{"compound": "H2O2 adsorbed on Mo(110) precovered with 12.5 CO per nm²", "system": "1.12 nm² cell", "method": "rev-vdW-DF2", "d(O_ads–Mo_surf), shortest [Å]": 2.29, "maximum O-H bond length within the adsorbate [Å]": 1.01, "O-O bond length of the adsorbed species [Å]": 1.49}